First-principles data

Calculations on a pair made of a substitutional Mg impurity at the Hf site and a substitutional W impurity at the Hf site in baddeleyite-type HfO2 (charge -1, spin 1/2, about C1 symmetry, nucleus: W with 7 O at 1.86 to 2.22 Å, part of the defect and with the most spin) with PBEsol on HSE06 geometries (remark: transition-metal guests' couplings missed their lab check; much of the isotropic part may be the PAW potential's error; the PAW potential made test molecules' isotropic parts too large; the orbital term is left out, and may be large; the isotropic part lacks core polarization) yield an isotropic ¹⁸³W hyperfine coupling a of -106 MHz.